DFT results

BLYP+SOC gives the Mg3Y2Co2(100) surface (space group Cmmm) (3.7 Å thin film) (remark: doubtful: it includes the strain energy of another functional's geometry) a surface energy of 0.73 J/m^2. TM predicts that the Ba2SnTe3(001) surface (space group C2/c) (18.1 Å thin film) (remark: doubtful: it includes the strain energy of another functional's geometry) has a surface energy of 0.36 J/m^2. HISS predicts that the Sc3Ir2In3(10-10) surface (space group P-62m) (19.2 Å thin film) (remark: doubtful: it includes the strain energy of another functional's geometry) has a surface energy of 1.73 J/m^2. HSE06 gives the (010) surface of Zr2TiN (space group Immm) (4.1 Å film) (remark: doubtful: it includes the strain energy of another functional's geometry) a surface energy of 1.89 J/m^2. PBEsol predicts that the WTiO4(001) surface (space group P21) (5.1 Å thin film) has a surface energy of 1.43 J/m^2. HSE06 gives the Hf4SiP(101) surface (space group P4/mcc) (4.0 Å thin film) (remark: doubtful: it includes the strain energy of another functional's geometry) a surface energy of 2.15 J/m^2. r2SCAN gives the hexagonal C40 TiSi2(11-20) surface (3.9 Å thin film) a surface energy of 1.83 J/m^2. LDA predicts that the Ga2AlB2As5(11-20) surface (space group R3m) (7.5 Å thin film) (remark: doubtful: it includes the strain energy of another functional's geometry) has a surface energy of 0.69 J/m^2. r²SCAN+D3(BJ)-ATM predicts that the CsRbZn2P2(11-20) surface (space group P-3m1) (8.1 Å thin film) has a surface energy of 0.50 J/m^2. PET-OMat-S (machine-learned potential) predicts that the BaRh2Zn2(100) surface (space group I4/mmm) (11.2 Å thin film) has a surface energy of 0.93 J/m^2. HSEsol gives the (010) surface of TiMo3 (space group Cmmm) (6.7 Å film) (remark: doubtful: it includes the strain energy of another functional's geometry) a surface energy of 3.21 J/m^2. r2SCAN predicts that the (11-20) surface of CsYCdBr6 (space group P312) (3.6 Å film) has a surface energy of 0.16 J/m^2. r2SCAN gives the Hg5S2Te3(100) surface (space group I-4m2) (4.4 Å thin film) (remark: doubtful: the cells may differ in a second way, such as a distortion that only some of them made, so their differences needn't come from the stated change) a surface energy of 0.13 J/m^2. LDA predicts that the BaPtAuBiSb(100) surface (space group P21/m) (9.8 Å thin film) (remark: doubtful: it includes the strain energy of another functional's geometry) has a surface energy of 0.80 J/m^2. SevenNet-l3i5 (machine-learned potential) predicts that the Ca4IrPt(001) surface (space group C2/c) (5.2 Å thin film) has a surface energy of 0.23 J/m^2. mBEEF gives the (100) surface of Sr4CaS5 (space group I4/mmm) (6.3 Å film) (remark: doubtful: it includes the strain energy of another functional's geometry) a surface energy of 0.96 J/m^2.